First-principles data

crystal  case  functional  remark  shortest O–Hf bond length [Å]  longest O-Hf bond distance [Å]  bond length between surface O and adsorbate Hf [Å]
hydroxylated monoclinic HfO2(-111), with 2.3 terminal OH and 2.3 bridging OH per nm²  surface O atom (bonded to 3 Hf, and to Hf of the adsorbate; 1.2 Å below the adsorbate-free surface's top heavy atom) beside the adsorbed product of the step O-H* + Hf(NEt2)4 → O-Hf(NEt2)3* + HNEt2, coverage 0.76 per nm²  r²SCAN+rVV10  the product may have lower forms  2.19  2.28  2.24